DFT results

Task: estimate the HSE06 result for the In₂Se₅ (010) surface in Cc (outermost layer Se, subsurface Se and Se, from the bulk band edges).
Answer: ionization potential 5.72 eV

Q: What does r2SCAN give for the AgVOF₄ (001) surface in P2₁/c (outermost layer F, subsurface F, from the bulk band edges)?
A: The ionization potential is 8.24 eV.

Q: What does HSE06 give for the (001) surface of Cu2InAlTe4 in I-4 (ending in half a plane of CuIn over 2 Te, from the bulk band edges)?
A: The ionization potential is 4.90 eV.

Q: What does r2SCAN give for the defect chalcopyrite ZnGa₂Se₄ (110) surface in I4̄ (outermost layer a half layer of GaSe₂, subsurface Se, from the bulk band edges)?
A: The ionization potential is 6.49 eV.